First-principles data

compound	space group	functional	theoretical smallest direct gap [eV]	ρ_calc [g/cm^3]	E_compound − E_competing phases [meV per atom]
Al2CS	P-3m1	HSE06+D3	4.05	2.74	-28